Calculated properties

Crystal  Space group  System  Method  Remark  Result
cubic Laves phase Pt2Pu  -  -  rVV10  -  electronic density of states near the Fermi level (within about 0.4 eV) 2.115 states/eV per atom; electron spin polarization in an energy window around E_F 78.10 %; largest local spin magnetic moment μ_spin 4.990 μ_B
LaCoGe  P4/nmm  neutral Ge interstitial, 24-atom cell  DFT-PBEsol  -  electronic density of states near the Fermi level (within about 0.4 eV) 0.811 states/eV per atom; electron spin polarization in an energy window around E_F 0.35 %; M_tot per cell 2.678 μ_B; largest local spin magnetic moment μ_spin 0.649 μ_B
Mg3Pt4Zn  C2/m  Ca substituting for Mg (next to 8 Pt and 4 Zn), 1 in 12  DFT-PBEsol  -  electronic density of states near the Fermi level (within about 0.4 eV) 0.256 states/eV per atom
hexagonal PtSc6Se2  #189  -  DFT-r2SCAN  -  electronic density of states near the Fermi level (within about 0.4 eV) 0.977 states/eV per atom; elastic stiffness c11 74.56 GPa; elastic stiffness c12 129.0 GPa; elastic stiffness c13 58.42 GPa; elastic stiffness c33 125.2 GPa; elastic stiffness c44 61.65 GPa
rhombohedral CuLa2Si  #160  neutral missing Si atom (VSi), calculated in a cell of 32 atoms  DFT-HSE06  -  electronic density of states near the Fermi level (within about 0.4 eV) 0.696 states/eV per atom
monoclinic W4TaN5  #8  -  DFT (LDA)  -  electronic density of states near the Fermi level (within about 0.4 eV) 0.453 states/eV per atom
tetragonal MoWNb2  #123  neutral W antisite on the Mo site (WMo), calculated in a cell of 32 atoms  DFT-HSE06  -  electronic density of states near the Fermi level (within about 0.4 eV) 0.596 states/eV per atom
trigonal InNb6S8  #143  neutral S antisite on the Nb site (SNb) (site 1 of 2), calculated in a cell of 30 atoms  r²SCAN+SOC  -  electronic density of states near the Fermi level (within about 0.4 eV) 0.308 states/eV per atom
rhombohedral NbTa3VC5  #160  -  r²SCAN-L  -  electronic density of states near the Fermi level (within about 0.4 eV) 0.397 states/eV per atom
Hf5Te8  C2/m  -  DFT-PBEsol  -  electronic density of states near the Fermi level (within about 0.4 eV) 0.454 states/eV per atom
tetragonal PdPt3Y2Ge4  #115  -  DFT-PBEsol  -  electronic density of states near the Fermi level (within about 0.4 eV) 0.492 states/eV per atom
monoclinic Ag3PtMg2O6  #12  -  DFT-r2SCAN  -  electronic density of states near the Fermi level (within about 0.4 eV) 0.459 states/eV per atom
trigonal WTiCN  #143  -  r²SCAN+D3(BJ)-ATM+SOC  -  electronic density of states near the Fermi level (within about 0.4 eV) 0.332 states/eV per atom
cubic CdNi4Lu  #216  neutral missing Ni atom (VNi), calculated in a cell of 24 atoms  DFT-PBEsol  -  electronic density of states near the Fermi level (within about 0.4 eV) 0.916 states/eV per atom
beta′-Mg9Si5  -  Mo at the Mg position (MoMg) (11-fold site), substitution level 1/18  MS-PBEl  -  electronic density of states near the Fermi level (within about 0.4 eV) 0.254 states/eV per atom
cubic ZnAu7  #225  Ga at the Zn position (GaZn), substitution level 1/4  DFT-PBEsol  -  electronic density of states near the Fermi level (within about 0.4 eV) 0.316 states/eV per atom
orthorhombic Cu3CoY4  #25  Ni at the Co position (NiCo), substitution level 1/4  r²SCAN+rVV10  -  electronic density of states near the Fermi level (within about 0.4 eV) 0.766 states/eV per atom
Mg4La2IrCu  Amm2  neutral Ir-on-Mg antisite (next to 1 Cu, 2 Ir, 5 La and 4 Mg), 24-atom cell  DFT-HSE06  -  electronic density of states near the Fermi level (within about 0.4 eV) 0.489 states/eV per atom
NiAl2O4  I41/amd  Pb substituting for Al, 1 in 8  DFT-PBEsol  -  electronic density of states near the Fermi level (within about 0.4 eV) 0.381 states/eV per atom; electron spin polarization in an energy window around E_F -93.59 %; M_tot per cell 7.017 μ_B; largest local spin magnetic moment μ_spin 1.456 μ_B
rhombohedral Bi2AgPtO6  #146  neutral missing O atom (VO) (3-fold site), calculated in a cell of 30 atoms  DFT-r2SCAN  doubtful: the average over energy may be far from the value at the Fermi level itself, and can even change the other way  electronic density of states near the Fermi level (within about 0.4 eV) 0.342 states/eV per atom
MnAsS4  -  Sn substituting for As in a sheet, 1 in 6  DFT-PBEsol  -  electronic density of states near the Fermi level (within about 0.4 eV) 0.255 states/eV per atom; electron spin polarization in an energy window around E_F -54.70 %; M_tot per cell 13.02 μ_B; largest local spin magnetic moment μ_spin 2.361 μ_B
tetragonal Co2Ge  #129  neutral Co antisite on the Ge site (CoGe), calculated in a cell of 24 atoms  DFT-HSE06  -  electronic density of states near the Fermi level (within about 0.4 eV) 0.294 states/eV per atom; electron spin polarization in an energy window around E_F 5.02 %; M_tot per cell 26.87 μ_B; largest local spin magnetic moment μ_spin 2.181 μ_B
tetragonal Pd3Te4  #141  Ni at the Pd position (NiPd) (4-fold site), substitution level 1/12  r²SCAN+rVV10  -  electronic density of states near the Fermi level (within about 0.4 eV) 0.546 states/eV per atom
hexagonal Nb4C2SiSn  #187  -  MS-B86bl  -  electronic density of states near the Fermi level (within about 0.4 eV) 0.461 states/eV per atom
orthorhombic Al3ZnPd4La2  #21  neutral missing La atom (VLa), calculated in a cell of 30 atoms  DFT-r2SCAN  -  electronic density of states near the Fermi level (within about 0.4 eV) 0.606 states/eV per atom
Mo7Ag  P4/mmm  neutral Mo vacancy (site 2 of 3), 32-atom cell  DFT-r2SCAN  -  electronic density of states near the Fermi level (within about 0.4 eV) 0.828 states/eV per atom
cubic Ga4Ru4Ca3  #217  neutral Ca antisite on the Ru site (CaRu), calculated in a cell of 33 atoms  r²SCAN+SOC  -  electronic density of states near the Fermi level (within about 0.4 eV) 0.589 states/eV per atom
monoclinic MoNb4Si3  #15  -  r²SCAN+SOC  -  electronic density of states near the Fermi level (within about 0.4 eV) 0.553 states/eV per atom
rhombohedral FeSc2SrO6  #148  Co at the Fe position (CoFe), substitution level 1/4  DFT-r2SCAN  -  electronic density of states near the Fermi level (within about 0.4 eV) 0.155 states/eV per atom; electron spin polarization in an energy window around E_F 63.68 %; M_tot per cell 15 μ_B; largest local spin magnetic moment μ_spin 3.074 μ_B
trigonal Pt5Se7Te3  #156  -  rev-vdW-DF2  -  electronic density of states near the Fermi level (within about 0.4 eV) 0.345 states/eV per atom
cubic PtIrGe  #216  Cu at the Pt position (CuPt), substitution level 1/8  BEEF-vdW  -  electronic density of states near the Fermi level (within about 0.4 eV) 0.354 states/eV per atom
cubic CuMoZr2  #225  neutral H interstitial defect (H_i), calculated in a cell of 32 atoms  r²SCAN+rVV10  -  electronic density of states near the Fermi level (within about 0.4 eV) 0.676 states/eV per atom